DFT results

[DFT-r2SCAN] Ba2TbReO6 (#225): nearest neighbours (Re–O) = 1.96 Å, nearest neighbours (Tb–O) = 2.24 Å, nearest neighbours (Ba–O) = 2.97 Å